Compound, Symmetry, Functional, Remark, Result
W4MnB5, Cmcm, r2SCAN, -, volume 10.1 Å³ per atom
rhombohedral VOBr, R-3m, r2SCAN+rVV10, the magnetic order is undecided, magnetic moment 0.67 μB per atom